First-principles data

Compound	System	Functional	Remark	Lower limit of log10 r_uptake(W(110)) − log10 r_uptake(SiO2) at 250 °C	Lower limit of log10 r_uptake(W(110)) − log10 r_uptake(SiO2) at 350 °C	Upper limit of log10(R_W(110)/R_SiO2) for uptake at 250 °C	Upper limit of log10(R_W(110)/R_SiO2) for uptake at 350 °C
clean W(110) compared with amorphous SiO2 with an OH density of 4.1 nm⁻²	initial uptake of HfCl4 after the inhibitor bis(dimethylamino)dimethylsilane (100 Pa; a full layer wherever it stays), precursor at 10 Pa	transition-state theory on r²SCAN+rVV10 (no better than guessing on published processes)	this method missed its lab check on sticking probabilities; first steps on ideal surfaces, not a film's selectivity; one patch of a glass that a learned potential made; the limits are for a further step that takes 1 s or no time; the slab has a lower form; this approach missed its lab check on selectivity; uptake on SiO2 is rough; uptake on W(110) is rough	-6.0	-7.4	-2.8	-2.6